Computed values

## ordered CuSbSe0.75S0.25Te (Pm)
HSEsol results
remark: doubtful: it includes the strain energy of another functional's geometry
energy of mixing ΔE_mix (reference states: CuSbSeTe and CuSbSTe, both in space group R-3m): 0.399 meV per atom

## ordered CuSbSe0.25S0.75Te (Pm)
rev-vdW-DF2 results
energy of mixing ΔE_mix (reference states: CuSbSeTe and CuSbSTe, both in space group R-3m): 0.351 meV per atom